- amorphous InGaZnO4, H atom (of a hydroxyl; nearest O at 0.985 and 1.75 Å; its O has In at 2.13 Å (which has 5 O), In at 2.17 Å (6 O)) at an O vacancy holding two H (charge 0; as one H on metal and a hydroxyl; the missing O was bonded to 3 In; nearest metals In at 2.0 Å, In at 2.1 Å, In at 2.3 Å, Zn at 3.0 Å and Zn at 3.2 Å): r²SCAN (remark: such values missed their lab check, which had only other elements; a learned potential made the glass; it may ionize in a larger cell; includes a lasting rearrangement of the glass) quadrupole coupling C_Q of ²H 0.228 MHz, field-gradient asymmetry η 0.03